formula	symmetry	method	result
HfNi7	Fm-3m	DFT-r2SCAN	μ0M 0.40 T; spin polarisation P(EF) -78 %
monoclinic Li3Fe2P3O12	-	r²SCAN+U	distance to the convex hull 0.0 meV/atom; volumetric mass density 3.06 g cm⁻³
RhY2	#62	DFT-r2SCAN	ε2^inter(3 eV) 13; ε2^inter(5 eV) 6.8
Au3Pd4Ti2	#12	DFT-r2SCAN	main component Vzz of the EFG tensor at Ti 1.22 ×10²¹ V/m²; EFG asymmetry (Ti) 0.19; absolute value of the nuclear quadrupole coupling constant of titanium 7.27 MHz; highest ν_NQR(Ti) 1.55 MHz